When Ag_i^{×} in Au12AgZn3 (P4/mmm, tetragonal) (32-atom supercell, referenced to the pure elements) is calculated with r2SCAN, the formation energy is 2.14 eV.